| formula | symmetry | case | experiment | method | result |
|---|---|---|---|---|---|
| CaGa2Ge2As2 | R-3m, no. 166 | - | - | r²SCAN+rVV10 | theoretical density 4.98 g cm⁻³; cohesive energy 3.78 eV per atom |
| Ga3AlO6 | R-3, no. 148 | - | - | DFT (r2SCAN) | theoretical density 5.90 g cm⁻³; formation energy with respect to competing phases 21 meV per atom; cohesive energy 5.29 eV per atom |
| Ba2Ge | Pnma, no. 62 | - | - | DFT (r2SCAN) | theoretical density 4.92 g cm⁻³; formation energy with respect to competing phases -66 meV per atom; cohesive energy 3.29 eV per atom |
| Sc3C2O | Immm | no spin | - | DFT (r2SCAN) | theoretical density 3.97 g cm⁻³; DOS(E_F) 0.366 per eV per atom |
| GeWO4 | P213 | - | - | r²SCAN+U | theoretical density 5.46 g cm⁻³; formation energy with respect to competing phases 134 meV per atom |
| ScZrTe6 | Pm, no. 6 | - | - | r²SCAN+D4 | theoretical density 6.20 g cm⁻³; formation energy with respect to competing phases 63 meV per atom; DOS(E_F) 0.24 per eV per atom |
| Ba2Fe4OS5 | P21, no. 4 | - | - | DFT (r2SCAN) | theoretical density 4.18 g cm⁻³; cohesive energy 4.70 eV per atom |
| Ag3Ru4Te8SBr | Pmn21, no. 31 | - | - | r²SCAN+rVV10 | theoretical density 8.03 g cm⁻³; cohesive energy 3.89 eV per atom; DOS(E_F) 0.018 per eV per atom |
| Al5Rh(BO3)6 | P-3, no. 147 | - | - | DFT (r2SCAN) | theoretical density 4.03 g cm⁻³; formation energy with respect to competing phases 6 meV per atom; cohesive energy 6.47 eV per atom |
| YGaPb8 | Cmmm, no. 65 | - | - | DFT (r2SCAN) | theoretical density 10.31 g cm⁻³; formation energy with respect to competing phases 96 meV per atom; cohesive energy 3.05 eV per atom; DOS(E_F) 0.57 per eV per atom |
| BeCo2O4 | Pnma, no. 62 | - | - | DFT (r2SCAN) | theoretical density 5.61 g cm⁻³; formation energy with respect to competing phases -7 meV per atom; cohesive energy 5.32 eV per atom |
| Zr6CBr12 | R-3, no. 148 | - | - | DFT (r2SCAN) | theoretical density 4.88 g cm⁻³; formation energy with respect to competing phases 31 meV per atom; cohesive energy 4.58 eV per atom |
| CaAlO(BO3) | Pccn, no. 56 | - | - | DFT (r2SCAN) | theoretical density 2.61 g cm⁻³; formation energy with respect to competing phases 10 meV per atom; cohesive energy 6.46 eV per atom |
| CuSiPS | P3m1, no. 156 | - | - | r²SCAN+rVV10 | theoretical density 3.66 g cm⁻³; cohesive energy 4.30 eV per atom |
| D023 MgAg3 | I4/mmm | - | - | DFT (r2SCAN) | theoretical density 8.29 g cm⁻³; formation energy with respect to competing phases -8 meV per atom; cohesive energy 2.71 eV per atom; DOS(E_F) 0.24 per eV per atom |
| Ba2InTaS6 | P21/c, no. 14 | - | - | DFT (r2SCAN) | theoretical density 5.17 g cm⁻³; formation energy with respect to competing phases 82 meV per atom; cohesive energy 4.78 eV per atom |
| MnCl2 | Fd-3m | - | MnCl2 (hexagonal, R-3m): density 2.98 g/cm³ (298 K) | r²SCAN+U+rVV10 | theoretical density 3.00 g cm⁻³; formation energy with respect to competing phases -520 meV per atom |
| Li2GeSe2 | P21/m | - | - | r²SCAN+rVV10 | theoretical density 3.49 g cm⁻³; formation energy with respect to competing phases 69 meV per atom; cohesive energy 3.45 eV per atom |
| Si3Se5S | P42/m, no. 84 | - | - | DFT (r2SCAN) | theoretical density 2.34 g cm⁻³; formation energy with respect to competing phases 27 meV per atom; cohesive energy 3.83 eV per atom |
| Ag2CdGeS4 | Pmn21 | - | density 4.8334 g/cm³ (orthorhombic, Pmn2_1, X-ray density) | DFT (r2SCAN) | theoretical density 4.78 g cm⁻³; formation energy with respect to competing phases -10 meV per atom; cohesive energy 3.26 eV per atom |
| niobium diphosphide | C2/m, no. 12 | - | density 5.392 g/cm³ (X-ray) | DFT (PBEsol) | theoretical density 5.49 g cm⁻³; formation energy with respect to competing phases -24 meV per atom; DOS(E_F) 0.07 per eV per atom |
| Pd8Ge | Cmmm, no. 65 | - | - | DFT (r2SCAN) | theoretical density 11.05 g cm⁻³; formation energy with respect to competing phases 26 meV per atom; cohesive energy 4.25 eV per atom; DOS(E_F) 1.03 per eV per atom |
| HfZrN2 | P63/mmc, no. 194 | - | - | DFT (r2SCAN) | theoretical density 10.45 g cm⁻³; formation energy with respect to competing phases 61 meV per atom; cohesive energy 7.32 eV per atom; DOS(E_F) 0.15 per eV per atom |
| D022 tantalum trialuminide | I4/mmm, no. 139 | - | density 7.02 g/cm³ (given as specific gravity), cohesive energy 4.79 eV per atom (DO22, derived from heat of formation) | DFT (r2SCAN) | theoretical density 6.95 g cm⁻³; formation energy with respect to competing phases -119 meV per atom; cohesive energy 5.05 eV per atom; DOS(E_F) 0.16 per eV per atom |
| TaNb5Sn2 | P4/mmm, no. 123 | - | - | DFT (r2SCAN) | theoretical density 9.74 g cm⁻³; formation energy with respect to competing phases 67 meV per atom; cohesive energy 5.97 eV per atom; DOS(E_F) 0.71 per eV per atom |
| MgZr4N6 | C2/m, no. 12 | - | - | DFT (PBEsol) | theoretical density 5.65 g cm⁻³; formation energy with respect to competing phases 43 meV per atom |
| InGa2AlSb4 | P-42m, no. 111 | - | - | r²SCAN+rVV10 | theoretical density 5.29 g cm⁻³; formation energy with respect to competing phases 15 meV per atom; cohesive energy 3.15 eV per atom |
| stannic selenide | P42/nmc, no. 137 | - | SnSe2 (P-3m1): cohesive energy 3.03 eV per atom (heats of formation); SnSe2 (trigonal, P-3m1): density 6.01 g/cm³ | r²SCAN+rVV10 | theoretical density 5.22 g cm⁻³; formation energy with respect to competing phases 67 meV per atom; cohesive energy 3.33 eV per atom |
| Os3IrSi4 | R3, no. 146 | - | - | DFT (r2SCAN) | theoretical density 13.37 g cm⁻³; formation energy with respect to competing phases 97 meV per atom; cohesive energy 6.64 eV per atom; DOS(E_F) 0.42 per eV per atom |
| BaSeO3 | R3c | - | - | DFT (r2SCAN) | theoretical density 5.37 g cm⁻³; cohesive energy 4.60 eV per atom |
| TlSe-type thallium indium selenide | - | - | density 7.18 g/cm³ (tetragonal, single crystal, 293 K) | r²SCAN+rVV10 | theoretical density 7.11 g cm⁻³; formation energy with respect to competing phases -41 meV per atom; cohesive energy 3.27 eV per atom |
| Cu2MgTe2 | P-3m1, no. 164 | - | - | DFT (r2SCAN) | theoretical density 6.19 g cm⁻³; formation energy with respect to competing phases 113 meV per atom; cohesive energy 3.16 eV per atom |